With PBEsol, we obtain for the band of the twist of CH2 bonded to C and N (mixed with the wag of CH2 bonded to C and N; the higher in wavenumber of 2 such; one mode per cell) at the reacting site before the step O-H* + (O)2Hf(NEtMe)2* → (O)3Hf(NEtMe)* + HNEtMe (earlier: Hf(NEtMe)4 binds at O-H and loses NEtMe as HNEtMe, then the grafted group loses NEtMe as HNEtMe to another O-H) on amorphous SiO2 with 4.1 OH/nm² (1.5 nm² cell) (remark: not checked against measurements; one small patch, and a learned potential made the glass) a surface-normal component of the infrared intensity per cell of 0.3 km/mol.